Formula; Symmetry; Method; Calculated bandgap [eV]
Au2Ge2Te5; P-3m1; r2SCAN meta-GGA; 0.00